DFT results

Crystal, Symmetry, Case, Method, Net spin on the atom (in its Voronoi cell) [electrons]
diamond cubic Si, Fd-3m, "Al on Si's site next to interstitial C, charge 0, spin 1/2, about C2v symmetry, nucleus: Si with 1 C at 1.82 Å and 3 Si at 2.33 to 2.46 Å, 1.82 Å from the atom with the most spin, mean of 2 alike", DD-PBE0 on HSE06 geometries, 0.017